According to HSE06 hybrid DFT, ErYN<sub>2</sub> in R-3m, rhombohedral (remark: 4f levels left out) has a computed band gap of 1.00 eV.
At the HSE06 hybrid DFT level, CuF<sub>3</sub> in R-3c, rhombohedral shows a computed band gap of 3.66 eV.
According to r2SCAN meta-GGA, double perovskite Ba<sub>2</sub>CaTeO<sub>6</sub> has a computed band gap of 4.17 eV.
At the r2SCANh level, KLiSiF6 in P312 shows a computed band gap of 9.47 eV.
At the DD-r2SCANH with spin-orbit coupling level, AgCuB2S4 in I-4 shows a computed band gap of 2.98 eV.
At the r2SCAN meta-GGA level, BaSrFe2O6 in P4/mmm shows a computed band gap of 0.00 eV.
According to HSEsol, LaInSe2 in Amm2 has a computed band gap of 0.26 eV.
At the r2SCAN meta-GGA level, MgVO<sub>3</sub> in R-3, rhombohedral shows a computed band gap of 0.88 eV.